r2SCAN predicts that Mn1 Sc1 Si2 (Pmmn) has a net magnetic moment of 0.00 μB/atom.